First-principles data

[DFT (r2SCAN)] W2HfS3Se3, 2D sheet, strained +1% along both in-plane axes (remark: doubtful): IP = 5.87 eV
[HSE06@PBE] In2Ga4Se3S3, sheet, +6% uniaxial strain along a shortest lattice vector (remark: doubtful): IP = 6.36 eV
[HSE06@PBE] Pt3GeSe4, 2D sheet (remark: doubtful: the step to a band edge, which was taken from another method's bands, may not hold here): IP = 6.11 eV
[DFT (LDA)] Mo3WS8, sheet, +0.8% biaxial strain in its plane: IP = 6.16 eV
[rSCAN] InS, sheet: IP = 6.01 eV
[DFT-PBEsol] SnO, 2D sheet: IP = 5.51 eV
[HSE06@PBE] GeSe, sheet, +0.75% uniaxial strain along a shortest lattice vector: IP = 4.44 eV
[PBEsol+SOC] WSeTe, 2D sheet, strained -1.2% along both in-plane axes: IP = 4.59 eV
[PBE0@PBE] AuHO2, 2D sheet, uniaxial strain of -0.75% parallel to the shortest primitive vector (remark: doubtful): IP = 8.02 eV
[DFT-PBE] WCu2S2Se2, 2D sheet, strained +0.8% along both in-plane axes (remark: doubtful): IP = 5.56 eV
[HSE06@PBE] InSbS3, sheet (remark: doubtful): IP = 5.96 eV
[PBEsol+SOC] MoWO6, 2D sheet (remark: doubtful): IP = 8.18 eV
[PBE0@PBE] Sn3ZrS8, 2D sheet, uniaxial ΔL/L_0 = -1.5% along the in-plane direction orthogonal to a shortest lattice vector: IP = 7.64 eV
[LAK] B2PN, 2D sheet, uniaxial strain of +0.8% parallel to the shortest primitive vector: IP = 5.23 eV
[DFT-PBEsol] GeBi2Te4, 2D sheet: IP = 5.15 eV
[WC] GaIn2Se3, 2D sheet, uniaxial strain of +0.5% parallel to the shortest primitive vector: IP = 5.64 eV